Simulation summary

- barium dicarbide (BaC$_{2}$) [C2/m], in the unit cell of CaC$_{2}$: PBEsol (remark: doubtful: a control may not isolate what it is meant to, or may not be quite as described) calculated direct gap E$_{g}$,dir 0.950 eV
- Al$_{2}$Ga$_{2}$In$_{3}$Sb$_{7}$ [I$\bar{4}$m2]: DD-PBE0+SOC calculated direct gap E$_{g}$,dir 0.185 eV
- GaAuSSe [I2$_{1}$2$_{1}$2$_{1}$]: OFR2 (remark: doubtful: the gap is so narrow that the bands may be crossed or inverted) calculated direct gap E$_{g}$,dir 0.032 eV
- rock-salt barium monotelluride [Fm$\bar{3}$m], biaxial ε$_{∥}$ = -1.5%, (110) plane: HSE06@PBE calculated direct gap E$_{g}$,dir 2.495 eV